The (111̄) surface of C₆H₁₂CaMnO₁₂ in C2/c (terminated by H (out of CaCH₂O), with O, HO (out of H₂O), H (out of H₂O), CaCHO (out of CaCH₂O) and HO beneath) was studied in r2SCAN+U+rVV10, where its Δz of surface H (positive away from the slab center) equals 0.25 angstrom.
Within DFT-r2SCAN, the (110) surface of AlSbO₄ in I4₁md (terminated by 2 O, with AlSb beneath) is found to have a Δz of surface O (positive away from the slab center) of 0.11 angstrom.
Within DFT-r2SCAN, the (001) surface of Na₂PdF₄ in P2₁/c (F-terminated, with Na beneath) is found to have a Δz of surface F (positive away from the slab center) of -0.02 angstrom.
The (011̄2) surface of Cu₃O₂ in R3̄m (terminated by half a layer of Cu, with O beneath) was studied in DFT-r2SCAN, where its Δz of surface Cu (positive away from the slab center) equals -2.42 angstrom.
Within DFT-r2SCAN, the (100) surface of FeCo₃Al₂ in P4/mmm (terminated by half a layer of FeAl₂, with 3 Co beneath) is found to have a Δz of surface Fe (positive away from the slab center) of -0.04 angstrom and a Δz of surface Al (positive away from the slab center) of -0.09 angstrom.
The (010) surface of MgVO₃ in Cmcm (O-terminated, with MgV beneath) was studied in DFT-r2SCAN, where its Δz of surface O (positive away from the slab center) equals -0.03 angstrom.
Within r2SCAN+rVV10, the (110) surface of Pd(SO₄)₂ in C2/m (O-terminated, with O and S beneath) is found to have a Δz of surface O (positive away from the slab center) of 0.04 angstrom.
The (100) surface of TbCo₂In in Pmma (terminated by half a layer of Co, with TbCoIn beneath) was studied in DFT-r2SCAN, where its Δz of surface Co (positive away from the slab center) equals -0.21 angstrom.